Calculated properties

Q: What does r2SCAN give for La$_5$YMo$_2$O$_{12}$ (space group P1) (remark: not the ground state)?
A: The crystallographic density D$_x$ is 6.089 g/cm³, the mean NN distance is 2.211 angstrom, the unit-cell parameter a is 6.817 angstrom, the lattice constant b is 6.862 angstrom, the c lattice constant is 6.865 angstrom and the average distance d$_{avg}$ from Y to the 6 nearest atoms is 2.308 angstrom.

Q: What does r2SCAN give for Ta$_4$WNb (space group P4/mmm)?
A: The crystallographic density D$_x$ is 15.72 g/cm³, the mean NN distance is 2.816 angstrom, the unit-cell parameter a is 3.268 angstrom, the c lattice constant is 9.896 angstrom and the mean bond length between the Nb site and its 8 nearest neighbours is 2.836 angstrom.